DFT results

- reaction Rh(EtCp)(cod)* → Rh(cyclo[C(CHCH3)CHCHCHCH])(cod)* + H* on Rh(111) precovered with 5.7 CO per nm², 1.57 nm² cell, cod: 1,5-cyclooctadiene: harmonic transition-state theory on optB88-vdW//rev-vdW-DF2 (remark: the same calculation in rev-vdW-DF2 missed its lab check on clean surfaces' barriers; may be too fast, as any rise to the separated fragments isn't counted) lg(k_fwd/s⁻¹) at 200 °C 8.9, lg(k_fwd/s⁻¹) at 300 °C 9.6, lg(k_fwd/s⁻¹) at 400 °C 10.1
- the reaction SiFI* → SiI* + F* on Si/Ti-terminated Ti5Si3(0001): harmonic transition-state theory on r2SCAN+rVV10//rev-vdW-DF2 (remark: the same calculation in rev-vdW-DF2 missed its lab check on barriers; run without spin, with rev-vdW-DF2's change with spin added; the program warned about an electronic state; the barrier may be too low, as DFT didn't follow the whole path) lg(k_fwd/s⁻¹) at 200 °C 9.1, lg(k_fwd/s⁻¹) at 300 °C 9.8, lg(k_fwd/s⁻¹) at 400 °C 10.2, log10 k_b (s⁻¹ per site, unit coverages) at 300 °C 2.6
- reaction ScCp2Cl* → ScCp2* + Cl* on Al/Sc-terminated Al3Sc(111) precovered with 3.4 CH3CH(CH2)CH3 per nm², 2.03 nm² cell: harmonic transition-state theory on r2SCAN+rVV10//rev-vdW-DF2 (remark: the same calculation in rev-vdW-DF2 missed its lab check on clean surfaces' barriers; the barrier may be too high, as the path starts above the reactants' lowest state; may be too fast, as any rise to the separated fragments isn't counted) lg(k_fwd/s⁻¹) at 200 °C -5.3, lg(k_fwd/s⁻¹) at 300 °C -2.5, lg(k_fwd/s⁻¹) at 400 °C -0.5, log10(s_r) at 300 °C, with s_r the reactive sticking coefficient without blocking by the layer -15.3
- reaction CH3C(CH2)CH2* → tmm* + H* on Al/Ru-terminated RuAl(110), tmm: trimethylenemethane: harmonic transition-state theory on optB88-vdW//rev-vdW-DF2 (remark: the same calculation in rev-vdW-DF2 missed its lab check on barriers; a stray imaginary mode, so a lower structure may lie near) lg(k_fwd/s⁻¹) at 200 °C 7.4, lg(k_fwd/s⁻¹) at 300 °C 8.5, lg(k_fwd/s⁻¹) at 400 °C 9.2, log10 k_b (s⁻¹ per site, unit coverages) at 300 °C 7.2
- the reaction cyclo[C(CH2)CCHCHCH]* → cyclo[CCCHCHCH]* + CH2* on Si-terminated ZrSi2(021) (axes c < a < b): harmonic transition-state theory on rev-vdW-DF2 (remark: this method missed its lab check on barriers; the barrier may be far too high, as the path may not begin at the reactant's lowest pose) lg(k_fwd/s⁻¹) at 200 °C -0.5, lg(k_fwd/s⁻¹) at 300 °C 2.0, lg(k_fwd/s⁻¹) at 400 °C 3.8, log10 k_b (s⁻¹ per site, unit coverages) at 300 °C 2.0
- Al(CH3CH(CH2)CH3)2(CH2CHCH2)* → Al(CH3CH(CH2)CH3)(CH2CHCH2)* + CH3CH(CH2)CH3* step on an Al-terminated Ni2Al3(10-11) slab: harmonic transition-state theory on rev-vdW-DF2 (remark: this method missed its lab check on barriers; the barrier may be too low, as DFT didn't follow the whole path) lg(k_fwd/s⁻¹) at 200 °C 9.3, lg(k_fwd/s⁻¹) at 300 °C 9.8, lg(k_fwd/s⁻¹) at 400 °C 10.2, log10 k_b (s⁻¹ per site, unit coverages) at 300 °C 4.5, log10 of the reaction probability per incident gas molecule at 300 °C 0.0
- reaction Al(dmap)I* → AlI* + dmap* on Al/Cu-terminated η2-CuAl(001) (axes b < c < a), dmap: 1-dimethylamino-2-propoxide: harmonic transition-state theory on rev-vdW-DF2 (remark: this method missed its lab check on barriers; DFT didn't follow the whole path) lg(k_fwd/s⁻¹) at 200 °C 1.3, lg(k_fwd/s⁻¹) at 300 °C 3.3, lg(k_fwd/s⁻¹) at 400 °C 4.7, log10 k_b (s⁻¹ per site, unit coverages) at 300 °C 6.9
- the reaction SiH3CH3* → SiH2CH3* + H* on Si-terminated Mo3Si(110) precovered with 8.9 Cl per nm², 1.35 nm² cell: harmonic transition-state theory on r2SCAN+rVV10//rev-vdW-DF2 (remark: the same calculation in rev-vdW-DF2 missed its lab check on clean surfaces' barriers; the layer rearranges into a higher form than its reference, and a lower one may exist; only an estimate, as no saddle converged) lg(k_fwd/s⁻¹) at 200 °C -0.3, lg(k_fwd/s⁻¹) at 300 °C 1.6, lg(k_fwd/s⁻¹) at 400 °C 2.9, log10 k_b (s⁻¹ per site, unit coverages) at 300 °C 7.8, log10(s_r) at 300 °C, with s_r the reactive sticking coefficient without blocking by the layer -10.8
- the reaction Ru(C6H6)(tmm)* → Ru(CH2C(CH)CH2)(C6H6)* + H* on Ru(0001) precovered with 10.1 H per nm², 1.59 nm² cell, tmm: trimethylenemethane: harmonic transition-state theory on RPBE//rev-vdW-DF2 (remark: the search may have missed a lower arrangement of the layer; may be too fast, as any rise to the separated fragments isn't counted; the reactant is unbound in this method, so this means little) lg(k_fwd/s⁻¹) at 200 °C 10.7, lg(k_fwd/s⁻¹) at 300 °C 11.1, lg(k_fwd/s⁻¹) at 400 °C 11.3
- NH3(ads) → NH2(ads) + H(ads) on Ir(211) at a CH2CHCH2 precoverage of 1.8 nm⁻², 1.09 nm² cell: harmonic transition-state theory on r2SCAN+rVV10//rev-vdW-DF2 (remark: the same calculation in rev-vdW-DF2 missed its lab check on clean surfaces' barriers) lg(k_fwd/s⁻¹) at 200 °C 4.3, lg(k_fwd/s⁻¹) at 300 °C 5.8, lg(k_fwd/s⁻¹) at 400 °C 6.9, log10 k_b (s⁻¹ per site, unit coverages) at 300 °C -1.4
- reaction Si2H6* → 2 SiH3* on Co/Si-terminated CoSi(100) precovered with 0.6 iPr-dad per nm², 1.56 nm² cell, iPr-dad: 1,4-diisopropyl-1,4-diazabutadiene: harmonic transition-state theory on rev-vdW-DF2 (remark: this method missed its lab check on clean surfaces' barriers; it may split as it lands) lg(k_fwd/s⁻¹) at 200 °C 4.0, lg(k_fwd/s⁻¹) at 300 °C 5.5, lg(k_fwd/s⁻¹) at 400 °C 6.5
- reaction Al(C2H5)2(acac)* → Al(C2H5)(acac)* + C2H5* on Al-terminated NiAl(100), acac: acetylacetonate: harmonic transition-state theory on rev-vdW-DF2 (remark: this method missed its lab check on barriers) lg(k_fwd/s⁻¹) at 200 °C 8.5, lg(k_fwd/s⁻¹) at 300 °C 9.1, lg(k_fwd/s⁻¹) at 400 °C 9.5, log10 k_b (s⁻¹ per site, unit coverages) at 300 °C 2.1, log10 of the reaction probability per incident gas molecule at 300 °C 0.0